Simulation summary

rev-vdW-DF2 run on monoclinic ordered W0.5Mo0.5SeTe [No. 8] finished: length of lattice vector a = 28.07 Å, unit-cell parameter b = 3.417 Å, c = 5.900 Å, volumetric mass density = 8.316 g/cm3, average nearest-neighbour interatomic distance = 2.605 Å, β (conventional cell) = 102.1 degrees